Simulation summary

Q: What does DFT (r2SCAN) give for chalcopyrite P2SiZn?
A: The volume is 19 Å³/atom.

Q: What does DFT (r2SCAN) give for the (10-11) surface of YGa2 (P6/mmm)?
A: The surface energy is 1.1 J/m2.